Computed values

- the aqueous cleavage of the Al-N bond of AlCl2(H2O)-NHAl(OH)2(H2O) (a cluster model of AlN) by HF with H3O⁺, 3 further explicit waters, etchant at 1 mol/L, its parts already together, a path on which the metal first binds the new group: PBE0-D3(BJ)/SMD//B3LYP-D4 (remark: this method missed its lab check; the change with temperature is unreliable; the metal has fewer neighbors than in many solids, so may react far more easily than its film; the metal may hold too few waters; ωB97M-V's barriers on metals are below measured ones; forms with a further bridge, which can be much lower, were left out) log₁₀(k_TST/s⁻¹) per bond (80 °C, [preassociated etchant] = 1 M) 5.0
- BF₃/hydroxylated bixbyite In₂O₃(111), bridging OH density 3.4 nm⁻², undissociated, 0.56 molecules/nm²: r2SCAN+rVV10 (remark: not checked against measurements) electronic adsorption energy ΔE_ads, exothermic negative -2.23 eV
- reorganized form of the bare monoclinic ZrO₂ (001) facet after removal of 8.4 O/nm² and addition of 2 F in place of each, removal of one surface atom as ZrF4(g), 1.07 nm^2 surface supercell: r2SCAN+rVV10 (remark: not checked against measurements; a rebuilt layer, which a real surface needn't reach; an upper bound) energy required for removal at the least strongly held site found, any ligands being taken from the surface 3.63 eV
- m-hafnium oxide, complex of a lanthanum-for-hafnium substitution and a carbon-for-oxygen substitution (La_{Hf}–C_{O}), charge 0, spin 1/2, on the O site with 4 Hf at a mean 2.20 Å, about C1 symmetry, nucleus: Hf with 6 O at 2.00 to 2.35 Å and 1 C at 2.13 Å, 2.13 Å from the atom with the most spin: r2SCAN on HSE06 geometries (remark: the isotropic part lacks core polarization) isotropic hyperfine coupling constant of ¹⁷⁷Hf -18.5 MHz, dipolar ¹⁷⁷Hf hyperfine coupling constant T (A∥ = a_iso + 2T) 1.03 MHz